Calculated properties

BeHg$_3$Se$_2$Te$_2$ in #25 / PBEsol / computed gap between the highest occupied and lowest unoccupied levels: 0.000 eV